With LDA, we obtain for a 2D sheet of Sb2Te3 (#166) (number of layers: 3) a calculated smallest direct gap of 0.226 eV.